{"formula": "Cl adatom on Cu(110)", "xc": "r2SCAN+rVV10", "distance to the nearest Cu atom (at its lowest site) [Å]": 2.25, "height above the clean surface's outermost atom (at its lowest site) [Å]": 1.96, "Bader charge (at its lowest site) [e]": -0.58, "magnitude of its Hirshfeld spin moment (at its lowest site) [μB]": 0.00}